DFT results

crystal  space group  case  functional  specific surface energy [J m⁻²]
V3N  Cmc21  (010) surface  r²SCAN  2.60